r2SCAN run on MnRh3IrGa3 (111) (Fd-3m, No. 227) finished: surface energy σ = 2.14 J m⁻²
r2SCAN+rVV10 run on CaCuSbS3 (Pmn2_1, No. 31) finished: net magnetization = 0.00 μB per atom